1. InAl2As3 (P1), P substituting for As (site 6 of 6), 1 in 12: HSE06 (remark: doubtful: it includes the strain energy of another functional's geometry) ΔE_sub -0.07 eV
2. fergusonite yttrium orthoniobate, Cd_Nb defect, 1 in 4: r²SCAN ΔE_sub 11.99 eV
3. kesterite AZTS, Pb_Sn defect, 1 in 4: r²SCAN ΔE_sub 1.04 eV
4. GaNi2La2 (P4/mbm), Co_Ni defect, 1 in 12: SevenNet-l3i5 (machine-learned potential) ΔE_sub 0.62 eV
5. In2AlN2P (Pm), Se substituting for P (next to 4 In), 1 in 4: r²SCAN ΔE_sub -0.05 eV
6. SnMnCs2Te4 (P-1), Bi_Mn defect, 1 in 4: r²SCAN ΔE_sub 1.97 eV
7. rock-salt indium monophosphide (Fm-3m), Te_In defect, 1 in 27: HSE06 (remark: doubtful: it includes the strain energy of another functional's geometry) ΔE_sub 0.55 eV
8. Pd3Cu3In2 (Pmmm), Ag substituting for Pd (site 2 of 3), 1 in 12: HSE06 ΔE_sub 1.43 eV
9. MoPt2-type Pt2W, Be_Pt defect, 1 in 18: r²SCAN ΔE_sub 1.05 eV
10. Pt4S4SeTe3 (Cm), P_S defect (site 1 of 3), 1 in 12: PBEsol ΔE_sub 0.08 eV
11. tantalum monoarsenide (TaAs) (I41md), Pb_As defect, 1 in 18: HSE06 ΔE_sub 3.60 eV
12. NaBa3Ru2O9 (P63/mmc), Sb substituting for Ru, 1 in 4: r²SCAN (remark: not the ground state; doubtful) ΔE_sub -1.18 eV
13. Zn2Ti3O (P4132), Ga_Zn defect, 1 in 8: PBEsol ΔE_sub -0.70 eV
14. B1 scandium monoselenide, B_Se defect, 1 in 16: HSE06 (remark: doubtful) ΔE_sub 0.92 eV
15. Ag4Ba2SbAs3 (C222), Ge_As defect (5-fold site), 1 in 9: PBEsol ΔE_sub 0.71 eV
16. cinnabar-type mercury(II) selenide (P3221), Si_Se defect, 1 in 12: r²SCAN+D3(BJ)-ATM (remark: doubtful: it includes the strain energy of another functional's geometry) ΔE_sub 2.46 eV
17. MoTiTe4 (P-3m1), I_Te defect (site 1 of 4), 1 in 24: r²SCAN+rVV10 ΔE_sub -0.59 eV
18. Fe2Co3Pt2Ni (C2), Ag substituting for Ni, 1 in 4: MACE-MPA-0 (machine-learned potential) ΔE_sub 1.18 eV
19. Ti2Hf3Se8Te2, Cl_Se defect (site 1 of 8) in a sheet, 1 in 16: PBEsol ΔE_sub -0.77 eV
20. Al4P2AsSb (Amm2), Se substituting for As, 1 in 6: r²SCAN (remark: doubtful) ΔE_sub 0.42 eV
21. D019 Ir3W, As_W defect, 1 in 6: vdW-DF (remark: doubtful: it includes the strain energy of another functional's geometry) ΔE_sub 2.43 eV
22. scheelite zirconium orthogermanate, Pd_Ge defect, 1 in 4: PET-OMat-S (machine-learned potential) ΔE_sub 5.27 eV
23. Al8Hf3Sc (Cm), Cd_Al defect (site 2 of 4), 1 in 24: r²SCAN+SOC (remark: doubtful: it includes the strain energy of another functional's geometry) ΔE_sub 0.90 eV
24. Y2Pd6P3 (P31m), Hf substituting for Y, 1 in 6: HSE06 (remark: doubtful: it includes the strain energy of another functional's geometry) ΔE_sub 1.75 eV